Simulation summary

[r2SCAN+rVV10] ThPoS [Pnma]: energy separation between the two highest valence bands = 0.17 eV
[DFT-r2SCAN] Mg₂Ag₂In [C2/c]: E_f = -0.16 eV per atom
[DFT-r2SCAN] Ti₄MoC₄ [I4/m]: ⟨q_Bader⟩(Ti) = 1.67 e, ⟨q_Bader⟩(Mo) = 0.74 e, ⟨q_Bader⟩(C) = -1.85 e
[DFT-r2SCAN] EuRhF₆ [Fm3̄m]: depth of the other spin channel's band edge below the valence band maximum = 0.12 eV, spin splitting between the conduction band edges = 2.40 eV